First-principles data

Q: What does r2SCAN give for Al5InSb6 in Pm?
A: The a is 7.643 angstrom, the lattice parameter b is 4.417 angstrom and the unit-cell edge length c is 10.81 angstrom.